First-principles data

Q: What does GGA-PBE give for the (0001) surface of CsTh4As5 in R-3m?
A: The work function is 1.05 eV.

Task: estimate the VASP (PBEsol) result for Ga-doped Ge with a doping level of 10^16 cm⁻³ and a growth temperature of 900 °C.
Answer: log10 of the holes per cm³ 18.78

Task: estimate the r²SCAN result for C15b MgNi4Y.
Answer: energy of formation -0.34 eV/atom

Q: What does r²SCAN give for the (1 1 1) surface of GaPd2Zr in Fm-3m, no. 225?
A: The work function is 4.74 eV.

Task: estimate the VASP (PBEsol with hybrid band edges) result for GaSb doped to 10^19.35 cm⁻³ with zinc, grown at 425 °C in 10^−1 bar of hydrogen with the anion chemical potential a fraction 0.5 of the way from the anion-poor to the anion-rich limit, and subsequently annealed at 425 °C (remark: in holes, at the solubility limit).
Answer: log10 of the doping limit per cm³ 20.00

Task: estimate the r2SCAN+U, scaled to measurement result for NaNbO7Se2 in Cmc21, no. 36.
Answer: energy of Mn⁴⁺'s ²E line from r2SCAN+U 1.78 eV

Q: What does GGA-PBE give for Ca2Pt in Fm-3m, no. 225?
A: The volume is 28.4 Å³/atom.

Task: estimate the VASP (PBE, rigid bands) result for CH3|Si3|H at −2.6% strain with 5×10¹² electrons per cm².
Answer: Stark shift of the gap -3 meV

Task: estimate the HSE result for AsO5Sb in Pnma, no. 62.
Answer: theoretical band gap 3.38 eV

Task: estimate the r2SCAN+rVV10 result for seligmannite AsCuPbS3.
Answer: density 5.46 g/cm³, energy above competing phases 11 meV/atom and cohesive energy 3.65 eV/atom
In experiments on AsCuPbS3 (Pmn21), the density is 5.54 g/cm³ (seligmannite, calculated from X-ray cell).

Q: What does r²SCAN give for AgLaOS in P4/nmm, no. 129?
A: The net moment is 0.00 μB/atom.

Task: estimate the r²SCAN result for Be3Cu2GeNi2 in P4/mmm, no. 123.
Answer: density 6.92 g/cm³, energy above competing phases 107 meV/atom, cohesive energy 4.20 eV/atom and states at Fermi level 0.31 per eV per atom

Task: estimate the r²SCAN result for InNi4Th in F-43m, no. 216 (remark: the magnetic order is undecided).
Answer: net moment 0.07 μB/atom

Q: What does r²SCAN give for the (0001) surface of LaN2Th in P63/mmc, no. 194?
A: The work function is 2.89 eV.

Task: estimate the r2SCAN+rVV10 result for the (3 1 1) surface of GeTe2Yb in Fd-3m, no. 227 (remark: perhaps lowered by a distortion).
Answer: surface energy 0.61 J/m2

Q: What does r2SCAN+rVV10 give for Be3O4Sr in P-62c, no. 190?
A: The density is 3.67 g/cm³, the energy above competing phases is -4 meV/atom and the cohesive energy is 6.16 eV/atom.

Q: What does r²SCAN give for BaIn2O4 in P21/m, no. 11?
A: The electronic permittivity by r2SCAN is 3.75.

Task: estimate the r²SCAN result for ClHSc2 in P3m1, no. 156.
Answer: net moment 0.00 μB/atom

Task: estimate the r2SCAN+rVV10 result for the (11-3) surface of Sr2ThC6 in P-1.
Answer: surface energy 0.71 J/m2

Q: What does r2SCAN, with faces that a learned potential relaxed and DFT didn't give for zinc oxide (ZnO)?
A: The formation energy of a 5 nm particle, from slabs that a learned potential relaxed and DFT didn't is -1.490 eV per atom.

Task: estimate the VASP (PBEsol with hybrid band edges) result for 4H-SiC co-doped with Al (10^20.5 cm⁻³) and Ge (10^19.8 cm⁻³) and grown at 2075 °C with an anion share of 0.9.
Answer: log10 of the holes per cm³ 18.11, log10 of the solubility per cm³ 20.19 and supersaturation 0.234 eV

Q: What does r²SCAN give for ErInPt in P-62m, no. 189?
A: The energy of formation is -1.14 eV/atom.

Task: estimate the r2SCAN+D4 result for Mo3O2S7 in Amm2, no. 38.
Answer: density 3.70 g/cm³ and energy above competing phases 77 meV/atom

Task: estimate the RPBE result for Os3Au-covered Os(0001) at P = 1000 Pa and T = 225 °C.
Answer: lowest exchange energy with the second layer 2.28 eV, barrier of O + H 1.73 eV and barrier of OH + H 1.03 eV

Q: What does r²SCAN give for AcPdGe3 in I4mm?
A: The volume is 21.2 Å³/atom.

Task: estimate the HSE result for zinc rhodium oxide spinel.
Answer: theoretical band gap 2.90 eV
In the lab, it shows a band gap of 2.1 eV (normal spinel, approximate value, ligand-field gap).

Task: estimate the HSE result for O5P2Pr4Zn2 in P63mc, no. 186 (remark: 4f levels left out).
Answer: theoretical least direct gap 2.05 eV

Q: What does HSE06, with the vacuum from r2SCAN+rVV10 give for the (11-20) surface of r-boron nitride?
A: The ionisation energy by HSE06 is 8.49 eV and the electron affinity by HSE06 at the most stable face is 3.03 eV.
When BN (cubic, F-43m) is measured, the electron affinity is -0.3 eV.

Task: estimate the DFT code (PBE, 216 sites) result for NV⁻ in 3C-SiC with side C and back C.
Answer: zero-field splitting D 888.5 MHz, rhombic splitting E 308 MHz and contact coupling a of ¹³C at C1 64.3 MHz

Q: What does PET-MAD, on structures that it relaxed and DFT didn't give for the (2 1 0) surface of As2Nb2RhTc in P21/m, no. 11 (remark: on (210), nearest to Nb)?
A: The energy of N2's fragments side by side by a learned potential, which relaxed the structures is -1.70 eV.

Task: estimate the HSE result for Ba4Cl2O3 in P-3m1, no. 164.
Answer: theoretical band gap 2.68 eV

Q: What does r2SCAN+D4 give for GdIS in Pmmn, no. 59?
A: The net moment is 0.00 μB/atom.